monoclinic Zr2Cu2Ga3 (space group #11) by HISS => density of states within about 0.4 eV of the Fermi level 0.240 states/eV per atom
hexagonal Nb4AlC3 (space group #194), lithium at the aluminum position (Li_Al), doped with 25% lithium by GGA-PBEsol => density of states within about 0.4 eV of the Fermi level 0.323 states/eV per atom
tetragonal Sc2Sn3Bi (space group #141), neutral bismuth-on-scandium antisite (Bi_Sc), simulation box of 24 atoms by HISS => density of states within about 0.4 eV of the Fermi level 0.390 states/eV per atom
hexagonal HfMoSi (space group #189) by BEEF-vdW => density of states within about 0.4 eV of the Fermi level 0.888 states/eV per atom
trigonal RuRh2 (space group #164) by DFT-LDA => density of states within about 0.4 eV of the Fermi level 1.131 states/eV per atom
monoclinic Ti8Al3 (space group #12), gallium at the aluminum position (Ga_Al) (next to 12 Ti), substituted fraction x = 1/9 by BEEF-vdW => density of states within about 0.4 eV of the Fermi level 1.106 states/eV per atom
tetragonal Ta4N5 (space group #87), calcium at the tantalum position (Ca_Ta), doped with 6.25% calcium by r2SCAN+SOC => density of states within about 0.4 eV of the Fermi level 0.191 states/eV per atom
Hf2CoGe2 (space group Cmmm), Ir substituting for Co, 1 in 6 by r2SCAN+rVV10 => density of states within about 0.4 eV of the Fermi level 0.416 states/eV per atom
rhombohedral Zr5P2S4 (space group #166), neutral vacant zirconium site (Va_Zr) (site 2 of 3), simulation box of 33 atoms by r2SCAN+D3(BJ)-ATM => density of states within about 0.4 eV of the Fermi level 0.382 states/eV per atom
InGa3N2As2 (space group Cmm2), Sn substituting for In, 1 in 4 by DFT-LDA => density of states within about 0.4 eV of the Fermi level 0.124 states/eV per atom
hexagonal Hf3Zr2Ge3 (space group #193) by r2SCAN+SOC => density of states within about 0.4 eV of the Fermi level 0.482 states/eV per atom
hexagonal Si3C (space group #187) by HSE => density of states within about 0.4 eV of the Fermi level 0.110 states/eV per atom
tetragonal Ti2Ge (space group #129), zirconium at the titanium position (Zr_Ti) (5-fold site), substituted fraction x = 1/16 by HSE => density of states within about 0.4 eV of the Fermi level 0.649 states/eV per atom
tetragonal TaCu3Zn2 (space group #123) by HISS => density of states within about 0.4 eV of the Fermi level 0.301 states/eV per atom
trigonal Hf2ZrNb2S10 (space group #156), bismuth at the niobium position (Bi_Nb) (site 1 of 2), substituted fraction x = 1/6 by rMS-RPBEl => density of states within about 0.4 eV of the Fermi level 0.339 states/eV per atom
Mo5Cr4 (space group I4/mmm), W substituting for Mo (14-fold site), 10% W by r2SCAN-L => density of states within about 0.4 eV of the Fermi level 0.779 states/eV per atom
La3TlC (space group Pm-3m), neutral La interstitial, 35-atom cell by HSE => density of states within about 0.4 eV of the Fermi level 0.402 states/eV per atom
hexagonal Hf3N (space group #182), tin at the hafnium position (Sn_Hf), substituted fraction x = 1/18 by AM05 => density of states within about 0.4 eV of the Fermi level 0.545 states/eV per atom
cubic ZrV4W (space group #216), neutral zirconium-on-tungsten antisite (Zr_W), simulation box of 24 atoms by HSEsol => density of states within about 0.4 eV of the Fermi level 1.007 states/eV per atom
orthorhombic PdSn5 (space group #69), bismuth at the tin position (Bi_Sn) (site 1 of 3), substituted fraction x = 1/20 by AM05 => density of states within about 0.4 eV of the Fermi level 0.438 states/eV per atom
monoclinic Y2Cr2CSi2 (space group #12), antimony at the silicon position (Sb_Si), substituted fraction x = 1/8 by r2SCAN+rVV10 => density of states within about 0.4 eV of the Fermi level 0.515 states/eV per atom
La2FeCoGe4 (space group Pm) by r²SCAN => density of states within about 0.4 eV of the Fermi level 0.595 states/eV per atom, spin polarisation near the Fermi level -14.75 %, largest spin moment on one atom 2.020 μB
orthorhombic Ag2NiAu (space group #65) by PBEsol+SOC => density of states within about 0.4 eV of the Fermi level 0.966 states/eV per atom
tetragonal La3W2N6 (space group #139), neutral vacant lanthanum site (Va_La) (9-fold site), simulation box of 33 atoms by HISS => density of states within about 0.4 eV of the Fermi level 0.224 states/eV per atom